| crystal | case | functional | remark | result |
|---|---|---|---|---|
| non-crystalline SiO<sub>2</sub> with 4.1 surface OH groups per square nanometer | reaction OH* + CF3C2H4SH → C3H4F3S* + H2O, 1.45 nm² cell, gas at 10 Pa | transition-state theory on r²SCAN+rVV10 | this method missed its lab check on sticking probabilities; an unconfirmed saddle; one patch of a glass that a learned potential made; the slab has a lower form; with estimated vibrations | log10 of the net rate per site in s⁻¹ at 150 °C, ignoring competing reactions -10.0; log10 of the net rate per site in s⁻¹ at 250 °C, ignoring competing reactions -8.4; log10 of the net rate per site in s⁻¹ at 350 °C, ignoring competing reactions -7.2; log10 of the net rate per site in s⁻¹ at 450 °C, ignoring competing reactions -6.4 |
| NH<sub>2</sub>/NH-terminated amorphous Si<sub>3</sub>N<sub>4</sub> (4.3 NH<sub>2</sub>/nm², 4.3 NH/nm²) | reaction N-H* + MoOF4 → N-MoOF3* + HF at a full inhibitor layer of acetic acid (bound by AcOH + NH2* → C2H3O2* + NH3; 4.3 per nm²), less one molecule per cell,, 1.16 nm² cell, gas at 10 Pa | transition-state theory on optB88-vdW//r²SCAN+rVV10 | not checked against measurements; its edge-sharing tetrahedra may be unusually reactive; one patch of a glass that a learned potential made; the slab has a lower form; with estimated vibrations | log10 of the net rate per site in s⁻¹ at 250 °C, ignoring competing reactions 1.1; log10 of the net rate per site in s⁻¹ at 400 °C, ignoring competing reactions 0.9; log10 of the net rate per site in s⁻¹ at 550 °C, ignoring competing reactions 0.8 |
| bare Ru(0001) | reaction [C4H9S]* + CoCp(CO)2 → C5H5* + [C4H9S]Co(CO)2 (CoCp(CO)2 = dicarbonyl(cyclopentadienyl)cobalt) at a full inhibitor layer of butanethiol (bound by BuSH → C4H9S* + ½ H2; 5.7 per nm²), 1.57 nm² cell, gas at 10 Pa | transition-state theory on optB88-vdW//r²SCAN+rVV10 | not checked against measurements; a higher saddle may lie on the way; an inhibitor lifts off the surface, over an unknown barrier; from a constrained structure, not a true saddle; includes a rearrangement of the surface; other bonds change too; the products lie above the transition state; the top may be a constrained point on the way into the layer; with estimated vibrations | log10 of the net rate per site in s⁻¹ at 150 °C, ignoring competing reactions -26.1; log10 of the net rate per site in s⁻¹ at 250 °C, ignoring competing reactions -21.4; log10 of the net rate per site in s⁻¹ at 350 °C, ignoring competing reactions -18.2 |